Within DFT-r2SCAN, tetragonal Sc2PtCu2 [I4/mmm, tetragonal] is found to have an atomic volume of 16 Å^3/atom.
Within MACE-MPA-0 (machine-learned potential), hexagonal Mg4IrPdIn2 [P-6m2, hexagonal] is found to have a lowest zone-center optical phonon frequency (negative if imaginary) of 51.96 cm⁻¹.